DFT results

When the reaction O-H* + Ti(C5Me5)(OMe)3 → O-Ti(C5Me5)(OMe)2* + MeOH (first ligand exchange) on α-cristobalite SiO2(101) with 4.9 single silanols per nm² (1.63 nm² cell) is calculated with r2SCAN+rVV10, the vacuum-aligned highest occupied eigenvalue of the initial slab is -8.31 eV, the lowest unoccupied eigenvalue of the slab prior to the step (E_vac = 0) is -1.60 eV, the outward dipole change Δμ per cell (TS − initial surface) is 0.60 e Å and the net Hirshfeld charge on the reacting H centre at the saddle point is 0.09 e. When the etch step (*Ge)GeHF2 + HCl(g) → *GeH + GeHClF2(g) (HCl breaking the last Ge-Ge back bond) on Ge(111) surface with each topmost Ge atom bonded to one H atom (computational cell spanning 1.25 nm² in the surface plane) is calculated with r2SCAN+rVV10 (remark: its k-points omit Γ, so the gap may be too wide), the pre-reaction highest occupied energy level of the slab with respect to vacuum is -5.08 eV, the vacuum-referenced lowest unoccupied eigenvalue of the slab prior to the step is -3.60 eV and the vacuum-referenced energy of the slab's highest occupied state after reaction and desorption of any volatile product is -4.69 eV. We ran r2SCAN+rVV10 on the etch step (*N)2(*NH)SiH + HCl(g) → (*N)2(*NH)SiCl + H2(g) (HCl replacing H) on β-Si3N4(0001) with 6.0 × 10¹⁴ Si-H and 6.0 × 10¹⁴ NH cm⁻² (computational cell spanning 1.50 nm² in the surface plane) and found that its pre-reaction highest occupied energy level of the slab with respect to vacuum is -5.15 eV, its vacuum-referenced lowest unoccupied eigenvalue of the slab prior to the step is -0.63 eV and its dipole change Δμ per cell along the outward surface normal (TS minus starting surface) is -0.56 e Å. When the etch step PF3(g) → F (on 1 Al) + PF2 (on 2 Al and 1 O) (PF3 breaking its P-F bond) on bare α-Al2O3(1-102) (1.22 nm² cell) is calculated with r2SCAN+rVV10, the pre-reaction highest occupied energy level of the slab with respect to vacuum is -6.57 eV, the vacuum-referenced lowest unoccupied eigenvalue of the slab prior to the step is -1.81 eV and the shift in the cell's outward dipole moment in the adsorbed-product state, referenced to the surface before the step is -0.12 e Å. When the etch step (*Ge)(*Si)(*SiH)GeH + HCl(g) → (*Ge)(*SiH)GeHCl + *SiH (HCl breaking the Ge-Si back bond) on (100) surface of Si0.5Ge0.5 in the 2×1 reconstruction with one H at each end of every dimer (reacting Ge with initial Ge–H 1.54 Å, Ge–Si 2.40 and 2.46 Å and Ge–Ge 2.44 Å, 2.40 Å bond cleaved, 1.22 nm² supercell) is calculated with r2SCAN+rVV10 (remark: its k-points omit Γ, so the gap may be too wide; one random arrangement of the alloy), the pre-reaction highest occupied energy level of the slab with respect to vacuum is -5.06 eV, the vacuum-referenced lowest unoccupied eigenvalue of the slab prior to the step is -3.38 eV, the vacuum-referenced energy of the slab's highest occupied state after reaction and desorption of any volatile product is -5.39 eV and the vacuum-referenced energy of the slab's lowest unoccupied state after reaction and desorption of any volatile product is -3.63 eV.